Simulation summary

Formula	Symmetry	Case	Functional	Remark	Classical capture barrier from the configuration-coordinate curves (electron capture at charge 0) [eV]	Marcus capture barrier (electron capture at charge 0) [eV]
monoclinic HfO2	P2_1/c	vacancy on the O sublattice adjacent to Sn at the Hf position (V(O)–Sn(Hf)), O site with Hf coordination number 3 and average bond distance 2.08 Å, supercell moment 0 μB for charge 0, 1 μB for charge -1	r²SCAN	from an extrapolated curve; such barriers missed their lab check, and real ones can be far lower	0.02	0.02